DFT results

crystal & space group & method & result \\
\hline
Ti2GeO6 & P-31m & DFT-PBEsol & Debye temperature from elastic wave velocities 799.3 K \\
Y₂InP & R3̄m & SevenNet-l3i5 (machine-learned potential) & frequency of the lowest Γ-point optical mode (negative values denote imaginary frequencies) 92.67 cm^-1 \\